Relaxed structures from a DFT study of interstitial H near the interface of Al2O3 on Si(001)

They can include metastable forms and reference structures, such as a clean host or a free molecule. Learned potentials proposed many of the starting structures, and made any amorphous part.

A periodic cell (Al54H5O93Si104, charge -1), relaxed in r2SCAN:
256
Lattice="10.8885 0 0 0 10.8885 0 0.0498 0.3116 31.9149" pbc="T T T"
O 1.454 4.248 0.028
O 4.043 7.098 0.098
Si 8.373 2.582 0.545
Si 0.24 5.298 0.521
Si 5.113 5.923 0.526
Si 6.011 10.432 0.49
Si 7.745 8.767 0.63
Si 10.703 0.442 0.676
Si 2.569 3.194 0.684
Si 3.05 8.258 0.707
Si 6.874 1.339 1.837
Si 1.39 6.965 1.799
Si 6.815 6.976 1.831
Si 1.442 1.553 1.947
Si 9.572 4.168 1.869
Si 9.503 9.698 1.876
Si 4.113 4.343 1.973
Si 4.319 9.681 1.994
Si 5.525 2.844 3.147
Si 2.853 0.161 3.228
Si 8.216 5.596 3.157
Si 0.046 8.318 3.168
Si 8.218 0.139 3.343
Si 0.02 2.86 3.314
Si 2.719 5.664 3.304
Si 5.554 8.272 3.366
Si 6.869 4.221 4.538
Si 1.431 9.679 4.546
Si 4.168 1.542 4.596
Si 1.396 4.251 4.638
Si 9.571 6.962 4.559
Si 9.581 1.504 4.674
Si 4.12 6.962 4.667
Si 6.894 9.645 4.703
Si 5.508 5.566 5.945
Si 0.087 0.133 5.959
Si 5.506 0.164 5.987
Si 2.786 2.881 5.965
Si 8.21 2.895 5.97
Si 0.036 5.617 5.97
Si 2.765 8.342 5.976
Si 8.261 8.288 6.012
Si 1.429 1.504 7.33
Si 6.872 1.526 7.348
Si 4.153 4.231 7.322
Si 9.575 4.246 7.336
Si 6.865 6.924 7.335
Si 1.417 6.971 7.337
Si 4.13 9.688 7.341
Si 9.626 9.676 7.338
Si 2.774 0.147 8.707
Si 8.258 0.154 8.69
Si 0.051 2.866 8.686
Si 5.505 2.889 8.694
Si 2.8 5.597 8.678
Si 8.227 5.587 8.713
Si 0.077 8.334 8.706
Si 5.505 8.31 8.685
Si 4.15 1.513 10.028
Si 1.425 4.236 10.026
Si 9.59 6.984 10.039
Si 6.888 9.675 10.035
Si 9.592 1.512 10.096
Si 6.873 4.227 10.078
Si 4.158 6.944 10.068
Si 1.416 9.681 10.094
Si 5.551 0.189 11.366
Si 2.776 2.852 11.373
Si 0.07 5.625 11.363
Si 5.557 5.615 11.448
Si 2.786 8.299 11.422
Si 8.236 8.32 11.425
Si 0.053 0.141 11.483
Si 8.201 2.858 11.459
Si 4.175 4.181 12.697
Si 9.574 4.306 12.703
Si 4.211 9.691 12.672
Si 1.461 1.512 12.8
Si 1.409 6.938 12.787
Si 6.856 1.48 12.856
Si 6.926 6.982 12.856
Si 9.549 9.658 12.851
Si 0.028 2.953 14.012
Si 2.851 5.534 14.011
Si 5.543 8.425 14.107
Si 2.889 10.985 14.066
Si 5.469 2.874 14.165
Si 8.302 5.594 14.216
Si 0.032 8.288 14.176
Si 8.183 11 14.263
H 8.236 2.799 14.651
Si 4.179 6.971 15.276
Si 9.39 1.802 15.387
Si 1.472 4.205 15.356
Si 1.459 9.699 15.392
Si 6.926 4.15 15.499
Si 4.108 1.493 15.556
Si 9.612 6.964 15.68
Si 6.78 9.684 15.723
Si 0.41 0.646 16.346
Si 2.143 2.275 16.547
Si 5.733 5.861 16.609
Si 2.687 8.14 16.606
Si 0.528 5.813 16.744
Si 7.97 8.091 17.037
Si 5.6 0.446 17.095
Si 7.996 2.743 17.111
O 1.585 7.02 17.165
O 6.868 6.88 17.314
O 6.963 1.392 17.548
H 4.921 5.33 17.728
H 0.158 0.391 17.806
O 3.589 8.735 17.799
O 2.171 2.371 18.218
O 0.43 5.047 18.198
O 8.501 8.744 18.417
O 8.286 3.318 18.573
O 5.184 0.368 18.74
Al 1.584 0.842 19.223
Al 1.058 3.621 19.224
O 1.481 10.015 19.285
Al 7.008 0.891 19.415
Al 3.716 8.271 19.449
O 8.769 0.606 19.625
O 2.497 4.666 19.594
O 5.42 7.621 19.598
O 0.336 2.052 19.689
Al 1.153 6.042 19.737
O 5.431 4.682 19.842
O 7.914 5.613 19.876
Al 8.635 9.638 19.942
Al 6.253 6.161 20.001
O 2.242 7.466 20.009
O 10.684 7.201 20.097
Al 7.596 3.778 20.188
O 6.896 10.169 20.348
Al 4.416 0.202 20.41
O 6.561 2.279 20.355
Al 0.847 8.773 20.352
O 2.867 1.044 20.479
Al 9.822 1.609 20.628
Al 3.902 4.416 20.566
O 0.271 4.672 20.57
Al 9.115 6.631 20.703
O 4.268 9.394 20.711
O 10.161 9.619 20.817
Al 6.01 8.707 20.975
O 8.073 8.105 21.095
O 9.063 3.135 21.202
O 4.11 3.025 21.632
O 6.102 6.612 21.774
O 5.195 0.72 21.94
Al 2.784 1.888 22.032
O 3.404 5.486 22
O 10.594 0.931 22.053
Al 5.827 2.486 22.079
O 6.915 4.048 22.072
Al 10.42 4.418 22.134
O 1.373 9.204 22.115
O 9.078 5.692 22.242
O 1.503 3.102 22.381
Al 10.643 10.033 22.515
Al 4.65 6.459 22.738
O 6.203 9.125 22.748
O 7.348 1.659 22.933
Al 8.205 8.439 22.887
Al 6.653 10.919 22.903
Al 8.315 3.105 22.992
Al 2.166 4.633 22.962
O 0.712 5.592 23.052
Al 7.219 5.574 23.091
O 9.992 8.301 23.189
O 2.166 0.885 23.329
O 3.977 7.95 23.267
O 8.338 10.209 23.261
Al 2.423 8.754 23.405
Al 0.417 1.811 23.51
O 10.06 3.17 23.474
Al 10.899 6.979 23.937
O 5.279 2.729 23.972
O 5.48 5.573 23.985
O 7.65 7.145 23.96
O 7.937 4.346 24.319
Al 4.978 9.166 24.275
O 10.75 10.809 24.251
O 2.982 4.127 24.425
O 5.725 10.817 24.508
O 1.462 7.824 24.571
Al 4.744 4.207 24.701
O 3.191 9.742 24.729
Al 9.132 10.476 24.837
Al 2.137 0.436 25.08
Al 5.069 1.416 25.087
O 1.034 2.05 25.301
O 10.25 6.154 25.356
Al 8.868 5.06 25.591
Al 7.398 7.675 25.643
O 3.44 1.565 25.699
O 5.71 8.285 25.652
O 8.553 9.041 25.711
Al 2.313 3.153 25.846
O 8.56 0.606 26.189
Al 2.004 8.44 26.185
O 7.723 6.1 26.45
O 1.431 10.218 26.435
O 4.494 4.344 26.482
O 5.873 2.013 26.562
O 1.848 4.907 26.556
O 9.87 4.224 26.812
O 3.47 7.436 26.759
Al 0.281 5.747 26.907
Al 3.393 5.703 27.057
Al 7.355 1.371 27.173
O 0.801 7.522 27.177
Al 5.186 8.111 27.42
Al 8.227 9.752 27.369
O 2.737 2.891 27.729
Al 4.727 2.865 27.673
O 7.246 8.293 27.695
Al 0.407 10.863 27.738
Al 9.672 2.978 27.992
O 9.937 9.724 27.965
O 7.96 2.65 28.174
Al 7.616 6.593 28.174
O 7.051 10.89 28.216
O 10.614 1.52 28.334
O 5.653 6.541 28.262
O 4.679 9.427 28.382
O 9.437 6.892 28.534
Al 10.648 8.132 28.481
O 0.514 5.232 28.678
O 4.431 1.354 28.774
O 3.317 5.278 28.841
Al 2.701 1.543 28.944
Al 1.905 4.196 28.857
O 1.799 10.941 28.926
O 5.602 3.776 28.953
Al 5.453 10.755 29.119
O 7.961 5.226 29.293
Al 5.001 5.398 29.414
Al 7.284 3.638 29.529
Al 9.814 5.412 29.616
O 9.906 3.516 29.679
O 1.643 2.696 29.884
O 0.576 8.578 29.883
Al 10.851 2.077 30.178
Al 1.41 9.942 30.37
O 5.711 10.922 30.835
O 0.4 0.429 31.024
O 5.532 5.555 31.028
O 7.54 3.16 31.15
O 10.296 6.018 31.163
H 8.211 8.706 31.158
H 3.432 2.886 31.514
O 2.636 9.621 31.489
O 9.793 1.988 31.875

A periodic cell (Al54H5O93Si104, charge -1), relaxed in r2SCAN:
256
Lattice="10.8885 0 0 0 10.8885 0 0.0498 0.3116 31.9149" pbc="T T T"
O 1.442 4.244 0.037
O 4.034 7.098 0.102
Si 8.366 2.583 0.546
Si 0.23 5.298 0.525
Si 5.104 5.924 0.529
Si 6.003 10.432 0.493
Si 7.736 8.767 0.64
Si 10.696 0.445 0.679
Si 2.558 3.193 0.693
Si 3.04 8.258 0.712
Si 6.865 1.342 1.84
Si 1.38 6.966 1.804
Si 6.803 6.976 1.839
Si 9.56 4.17 1.875
Si 9.495 9.703 1.882
Si 1.429 1.554 1.958
Si 4.103 4.344 1.979
Si 4.31 9.683 1.999
Si 2.843 0.162 3.235
Si 5.515 2.846 3.153
Si 8.203 5.596 3.166
Si 0.037 8.322 3.175
Si 8.208 0.144 3.349
Si 0.006 2.864 3.323
Si 2.708 5.666 3.31
Si 5.542 8.274 3.374
Si 4.157 1.545 4.602
Si 6.856 4.223 4.55
Si 1.383 4.256 4.645
Si 9.56 6.966 4.564
Si 1.421 9.68 4.555
Si 9.567 1.51 4.686
Si 4.106 6.964 4.677
Si 6.883 9.65 4.708
Si 0.078 0.138 5.966
Si 5.494 0.166 5.994
Si 2.773 2.885 5.969
Si 8.195 2.898 5.988
Si 0.023 5.624 5.978
Si 5.492 5.568 5.957
Si 2.751 8.343 5.99
Si 8.251 8.295 6.017
Si 1.419 1.51 7.339
Si 4.133 4.233 7.334
Si 9.565 4.256 7.348
Si 6.852 6.932 7.339
Si 9.616 9.681 7.344
Si 6.85 1.528 7.364
Si 1.402 6.972 7.354
Si 4.117 9.693 7.351
Si 2.768 0.157 8.719
Si 8.249 0.158 8.696
Si 0.046 2.878 8.694
Si 5.47 2.884 8.712
Si 2.774 5.589 8.698
Si 8.213 5.602 8.721
Si 0.065 8.345 8.721
Si 5.493 8.314 8.694
Si 6.886 9.674 10.044
Si 4.107 1.531 10.071
Si 9.589 1.52 10.094
Si 1.425 4.211 10.063
Si 6.847 4.236 10.068
Si 4.142 6.943 10.07
Si 9.573 6.999 10.057
Si 1.405 9.701 10.105
Si 5.544 0.193 11.358
Si 8.188 2.875 11.438
Si 0.059 5.628 11.358
Si 2.779 8.311 11.419
Si 0.024 0.146 11.49
Si 2.667 2.765 11.469
Si 5.526 5.6 11.45
Si 8.215 8.323 11.463
Si 4.137 4.148 12.67
Si 9.519 4.351 12.696
Si 4.234 9.68 12.663
Si 6.846 1.497 12.837
Si 1.393 6.947 12.771
Si 6.895 6.96 12.864
Si 9.529 9.693 12.871
Si 1.273 1.408 13.036
Si 2.838 5.532 13.981
Si 10.786 3.036 14.071
Si 5.545 8.421 14.108
Si 2.946 10.945 14.084
Si 5.463 2.88 14.155
Si 8.271 5.596 14.237
Si 0.023 8.288 14.171
Si 8.166 0.182 14.292
H 0.439 0.582 14.315
Si 1.446 4.234 15.337
Si 4.171 6.953 15.259
Si 1.515 9.622 15.388
Si 6.836 4.201 15.542
Si 4.145 1.474 15.551
Si 9.485 1.71 15.562
Si 9.621 6.956 15.687
Si 6.778 9.695 15.716
Si 0.508 0.615 16.235
Si 2.173 2.304 16.486
Si 5.705 5.905 16.642
Si 2.703 8.091 16.636
Si 0.535 5.806 16.765
Si 7.983 8.109 17.025
Si 5.6 0.435 17.097
Si 7.946 2.737 17.058
O 1.604 6.985 17.235
O 6.858 6.915 17.3
O 6.962 1.389 17.539
H 0.34 0.436 17.753
H 4.912 5.373 17.768
O 3.625 8.694 17.808
O 2.139 2.353 18.158
O 0.406 5.017 18.201
O 8.512 8.755 18.407
O 8.272 3.355 18.495
O 5.193 0.363 18.74
Al 1.562 0.817 19.181
Al 1.064 3.605 19.21
O 1.523 9.982 19.284
Al 7.013 0.885 19.413
Al 3.717 8.264 19.468
O 8.777 0.61 19.61
O 2.508 4.649 19.563
O 5.426 7.616 19.62
O 0.346 2.045 19.691
Al 1.164 6.031 19.725
O 5.434 4.685 19.836
O 7.92 5.615 19.864
Al 8.649 9.64 19.934
Al 6.26 6.157 20.028
O 2.255 7.446 20.033
Al 7.612 3.778 20.146
O 10.692 7.193 20.084
O 6.573 2.289 20.328
O 6.913 10.169 20.344
Al 4.402 0.208 20.398
O 2.856 1.052 20.446
Al 0.859 8.758 20.353
Al 9.829 1.605 20.623
Al 3.904 4.411 20.554
O 0.299 4.664 20.573
Al 9.121 6.631 20.696
O 4.273 9.401 20.711
O 10.176 9.619 20.806
Al 6.015 8.722 20.969
O 8.081 8.104 21.089
O 9.066 3.137 21.168
O 4.112 3.016 21.615
O 6.117 6.595 21.79
O 5.204 0.722 21.916
Al 2.778 1.884 22.01
O 3.411 5.476 21.992
O 10.589 0.927 22.053
Al 5.834 2.489 22.06
O 6.921 4.046 22.061
Al 10.43 4.424 22.127
O 1.377 9.197 22.114
O 9.086 5.69 22.231
O 1.508 3.099 22.381
Al 10.649 10.028 22.512
Al 4.654 6.45 22.74
O 6.208 9.124 22.741
O 7.354 1.658 22.91
Al 8.208 8.435 22.884
Al 6.658 10.92 22.893
Al 8.316 3.109 22.97
Al 2.171 4.63 22.96
O 0.719 5.591 23.052
Al 7.219 5.57 23.09
O 9.995 8.297 23.181
O 2.168 0.879 23.312
O 3.981 7.945 23.261
O 8.342 10.206 23.258
Al 2.426 8.746 23.403
Al 0.422 1.815 23.497
O 10.06 3.17 23.45
Al 10.901 6.977 23.936
O 5.283 2.726 23.962
O 5.481 5.569 23.991
O 7.657 7.142 23.958
O 10.759 10.798 24.248
O 7.943 4.342 24.31
Al 4.98 9.165 24.269
O 2.985 4.128 24.424
O 5.724 10.818 24.493
O 1.464 7.82 24.572
Al 4.747 4.2 24.7
O 3.193 9.739 24.721
Al 9.138 10.472 24.834
Al 2.131 0.431 25.066
Al 5.066 1.414 25.078
O 1.033 2.05 25.285
O 10.251 6.152 25.354
Al 8.868 5.057 25.586
Al 7.4 7.673 25.641
O 5.712 8.286 25.646
O 3.436 1.56 25.685
O 8.557 9.038 25.708
Al 2.314 3.146 25.839
O 8.559 0.603 26.183
Al 2.004 8.438 26.186
O 7.723 6.096 26.446
O 1.435 10.217 26.433
O 4.497 4.338 26.481
O 5.869 2.006 26.556
O 1.849 4.901 26.561
O 9.87 4.219 26.807
O 3.471 7.433 26.754
Al 0.281 5.744 26.906
Al 3.397 5.699 27.054
Al 7.353 1.367 27.168
O 0.801 7.519 27.177
Al 5.187 8.109 27.416
Al 8.228 9.749 27.364
O 2.739 2.882 27.721
Al 4.728 2.861 27.673
O 7.246 8.289 27.687
Al 0.41 10.86 27.738
Al 9.67 2.975 27.988
O 9.938 9.722 27.961
O 7.958 2.647 28.168
Al 7.615 6.589 28.17
O 7.052 10.887 28.213
O 10.615 1.518 28.329
O 5.653 6.538 28.259
O 4.681 9.424 28.379
O 9.435 6.89 28.531
Al 10.647 8.13 28.48
O 0.511 5.23 28.676
O 4.431 1.352 28.774
Al 1.904 4.194 28.842
O 3.318 5.274 28.837
Al 2.702 1.541 28.944
O 1.798 10.94 28.928
O 5.602 3.773 28.952
Al 5.454 10.751 29.119
O 7.959 5.223 29.29
Al 5 5.396 29.414
Al 7.285 3.634 29.526
Al 9.812 5.41 29.615
O 9.901 3.514 29.676
O 1.642 2.698 29.877
O 0.571 8.58 29.883
Al 10.85 2.078 30.178
Al 1.404 9.943 30.373
O 5.708 10.917 30.837
O 0.397 0.433 31.027
O 5.524 5.558 31.03
O 7.536 3.159 31.148
O 10.291 6.016 31.163
H 8.203 8.704 31.168
H 3.418 2.881 31.523
O 2.629 9.621 31.494
O 9.787 1.991 31.877

A periodic cell (Al54H5O93Si104, charge -1), relaxed in r2SCAN:
256
Lattice="10.8885 0 0 0 10.8885 0 0.0498 0.3116 31.9149" pbc="T T T"
O 1.452 4.241 0.03
O 4.041 7.091 0.101
Si 8.372 2.579 0.549
Si 0.24 5.294 0.528
Si 5.112 5.919 0.533
Si 6.007 10.428 0.494
Si 7.738 8.76 0.635
Si 10.701 0.439 0.681
Si 2.565 3.187 0.693
Si 3.049 8.252 0.713
Si 6.872 1.333 1.841
Si 1.389 6.959 1.807
Si 6.811 6.97 1.84
Si 9.57 4.162 1.876
Si 9.5 9.692 1.875
Si 1.436 1.547 1.958
Si 4.11 4.337 1.979
Si 4.317 9.675 2.001
Si 2.848 0.153 3.236
Si 5.521 2.836 3.151
Si 8.211 5.587 3.166
Si 0.039 8.312 3.171
Si 8.216 0.131 3.345
Si 0.014 2.852 3.326
Si 2.716 5.656 3.311
Si 5.55 8.265 3.376
Si 6.863 4.21 4.546
Si 4.165 1.535 4.601
Si 1.392 4.244 4.647
Si 9.566 6.956 4.564
Si 1.421 9.67 4.552
Si 9.574 1.493 4.685
Si 4.114 6.953 4.677
Si 6.894 9.638 4.708
Si 0.08 0.12 5.972
Si 5.505 0.155 5.99
Si 2.781 2.871 5.972
Si 8.201 2.882 5.982
Si 0.03 5.613 5.974
Si 5.501 5.553 5.955
Si 2.752 8.332 5.981
Si 8.256 8.279 6.022
Si 1.424 1.496 7.338
Si 4.144 4.219 7.336
Si 9.571 4.239 7.335
Si 6.855 6.914 7.342
Si 1.407 6.961 7.349
Si 4.124 9.678 7.334
Si 6.865 1.51 7.365
Si 9.618 9.662 7.355
Si 2.779 0.136 8.707
Si 8.248 0.135 8.709
Si 0.035 2.855 8.686
Si 5.492 2.876 8.712
Si 2.787 5.585 8.692
Si 8.22 5.575 8.715
Si 0.07 8.318 8.728
Si 5.488 8.303 8.682
Si 1.41 4.22 10.036
Si 6.871 9.648 10.042
Si 4.134 1.501 10.054
Si 9.591 1.495 10.1
Si 6.864 4.222 10.084
Si 4.147 6.934 10.075
Si 9.587 6.949 10.059
Si 1.441 9.661 10.096
Si 0.094 0.142 11.449
Si 5.54 0.162 11.373
Si 2.757 2.848 11.393
Si 0.067 5.602 11.388
Si 5.543 5.603 11.45
Si 2.774 8.272 11.44
Si 8.206 8.27 11.416
Si 8.193 2.841 11.45
H 8.372 10.93 11.81
Si 4.172 4.17 12.703
Si 9.544 4.285 12.719
Si 4.19 9.682 12.683
Si 9.348 9.867 12.689
Si 6.878 1.438 12.839
Si 1.426 1.513 12.818
Si 1.365 6.947 12.818
Si 6.912 6.949 12.867
Si 2.825 5.518 14.006
Si 5.459 2.845 14.142
Si 10.842 2.927 14.069
Si 10.79 8.33 14.082
Si 5.536 8.418 14.115
Si 2.856 10.975 14.079
Si 8.279 5.563 14.248
Si 8.132 0.151 14.374
Si 4.143 6.973 15.27
Si 1.395 9.647 15.34
Si 1.438 4.2 15.365
Si 6.813 4.184 15.533
Si 4.106 1.479 15.556
Si 9.501 1.665 15.572
Si 9.604 6.965 15.675
Si 6.749 9.669 15.769
Si 0.481 0.602 16.413
Si 2.166 2.292 16.565
Si 5.679 5.892 16.649
Si 2.648 8.143 16.613
Si 0.505 5.817 16.755
Si 5.575 0.43 17.106
Si 7.941 2.738 17.056
Si 7.964 8.074 17.051
O 1.572 7.012 17.204
O 6.843 6.873 17.34
O 6.95 1.388 17.536
H 4.871 5.344 17.758
O 3.573 8.736 17.793
H 0.199 0.324 17.855
O 2.194 2.363 18.237
O 0.423 5.037 18.207
O 8.507 8.729 18.428
O 8.257 3.358 18.495
O 5.176 0.386 18.755
Al 1.074 3.631 19.233
Al 1.605 0.857 19.267
O 1.514 10.028 19.303
Al 7.011 0.897 19.41
Al 3.718 8.291 19.449
O 8.775 0.617 19.612
O 2.519 4.68 19.576
O 5.421 7.638 19.598
O 0.342 2.062 19.687
Al 1.168 6.056 19.725
O 5.451 4.699 19.836
O 7.927 5.631 19.866
Al 8.642 9.645 19.94
Al 6.266 6.182 20
O 2.253 7.479 20.018
Al 7.603 3.795 20.148
O 10.696 7.212 20.094
O 6.575 2.295 20.338
O 6.902 10.177 20.339
Al 4.426 0.216 20.425
Al 0.86 8.781 20.36
O 2.882 1.061 20.509
Al 9.826 1.619 20.625
Al 3.918 4.434 20.56
O 0.307 4.684 20.582
Al 9.123 6.65 20.699
O 4.274 9.408 20.717
O 10.172 9.634 20.812
Al 6.015 8.72 20.978
O 8.082 8.12 21.098
O 9.066 3.152 21.167
O 4.134 3.046 21.629
O 6.111 6.63 21.771
O 5.212 0.739 21.943
O 10.604 0.944 22.049
O 3.414 5.502 21.993
Al 2.816 1.91 22.057
Al 5.847 2.506 22.072
O 6.927 4.065 22.063
Al 10.434 4.447 22.134
O 1.38 9.217 22.12
O 9.089 5.708 22.234
O 1.527 3.114 22.388
Al 10.649 10.047 22.517
Al 4.658 6.474 22.738
O 6.213 9.143 22.749
O 7.365 1.676 22.92
Al 8.212 8.454 22.892
Al 6.666 10.937 22.911
Al 8.326 3.127 22.971
Al 2.178 4.652 22.963
O 0.723 5.61 23.059
Al 7.227 5.587 23.09
O 9.999 8.314 23.189
O 2.181 0.895 23.335
O 3.985 7.965 23.269
O 8.35 10.225 23.262
O 10.071 3.186 23.448
Al 2.431 8.77 23.411
Al 0.432 1.828 23.503
Al 10.907 6.995 23.945
O 5.291 2.74 23.973
O 5.49 5.583 23.981
O 7.657 7.157 23.961
O 10.759 10.823 24.25
O 7.952 4.359 24.31
Al 4.986 9.181 24.279
O 2.995 4.141 24.422
O 5.736 10.833 24.511
O 1.469 7.841 24.577
Al 4.755 4.219 24.703
O 3.202 9.757 24.733
Al 9.143 10.49 24.841
Al 2.143 0.451 25.087
Al 5.076 1.43 25.092
O 1.042 2.07 25.294
O 10.254 6.167 25.359
Al 8.874 5.069 25.592
Al 7.405 7.685 25.647
O 3.447 1.581 25.704
O 5.716 8.295 25.652
O 8.559 9.053 25.709
Al 2.319 3.172 25.847
O 8.566 0.618 26.19
Al 2.01 8.451 26.193
O 7.725 6.105 26.448
O 1.437 10.231 26.439
O 4.498 4.353 26.483
O 1.853 4.924 26.544
O 5.88 2.025 26.565
O 9.876 4.23 26.812
O 3.476 7.445 26.761
Al 0.287 5.754 26.911
Al 3.394 5.711 27.061
Al 7.361 1.381 27.177
O 0.808 7.531 27.181
Al 5.191 8.118 27.421
Al 8.232 9.761 27.369
O 2.738 2.905 27.735
Al 4.73 2.874 27.676
O 7.255 8.297 27.69
Al 0.413 10.867 27.748
Al 9.68 2.985 27.996
O 9.941 9.73 27.965
O 7.967 2.658 28.178
Al 7.621 6.597 28.174
O 7.055 10.897 28.217
O 10.619 1.525 28.338
O 5.66 6.55 28.266
O 4.685 9.436 28.378
O 9.444 6.893 28.531
Al 10.651 8.138 28.483
O 0.523 5.236 28.679
O 4.434 1.362 28.774
O 3.321 5.287 28.845
Al 2.705 1.55 28.947
Al 1.911 4.202 28.88
O 1.806 10.945 28.931
O 5.606 3.784 28.953
Al 5.457 10.762 29.122
O 7.966 5.231 29.295
Al 5.006 5.407 29.418
Al 7.288 3.645 29.533
Al 9.821 5.416 29.62
O 9.914 3.523 29.683
O 1.647 2.698 29.892
O 0.578 8.586 29.883
Al 10.852 2.08 30.188
Al 1.414 9.946 30.377
O 5.709 10.922 30.838
O 0.404 0.432 31.029
O 5.536 5.555 31.033
O 7.543 3.161 31.152
O 10.302 6.02 31.167
H 8.202 8.697 31.161
H 3.429 2.877 31.524
O 2.639 9.615 31.494
O 9.792 1.986 31.876
